First-principles data

SrNi2Al9 (P6/mmm), Pd-on-Ni substitution, sublattice concentration 1/12 by PBEsol => ΔE_sub -0.01 eV
Ni5Ge(100) (Cmmm), slab thickness = 10.6 Å by PBEsol => surface formation energy 2.33 J/m2
Sr2MgIn7 (P-4m2), neutral Ar interstitial, 30 atoms per supercell, pure elements as reference by BEEF-vdW (remark: doubtful: it includes the strain energy of another functional's geometry) => formation energy 3.15 eV
Tl2ZnF4(001) (I4/mmm), slab thickness = 20.7 Å by HSE06 => surface formation energy 0.05 J/m2
Y3Ag8 (C2/m), (110) surface, 7.6 Å film by HISS (remark: doubtful: it includes the strain energy of another functional's geometry) => surface formation energy 0.92 J/m2
NiAu4 (I4/m) by LDA (remark: doubtful: it includes the strain energy of another functional's geometry) => heat of formation 0.07 eV per atom
ZrMoSi4C6 (Pmm2), neutral Zr vacancy, 48-atom cell, from the pure elements by r2SCAN+SOC (remark: doubtful: it includes the strain energy of another functional's geometry) => formation energy 2.93 eV
LaAlWO6(11-20) (P312), slab thickness = 10.1 Å by HSE06 => electron affinity (EA) 3.65 eV
NiAgCu2 (I4/mmm), (100) surface, 7.5 Å film by HSE06 (remark: doubtful: it includes the strain energy of another functional's geometry) => surface formation energy 1.31 J/m2
Mn2Co8AlIn5 (P2/m) by SevenNet-0 (machine-learned potential) => shear sound speed (polycrystalline) 1.731 km s⁻¹, Debye temperature Θ_D from the average sound velocity 242.9 K
PtNiAl2 (Fm-3m) by LDA => calculated band gap 0.00 eV
α-Na2UO4, N-on-O substitution (5-fold site), doped with 12.5% nitrogen by r2SCAN => largest local magnetic moment (spin contribution) 0.432 μB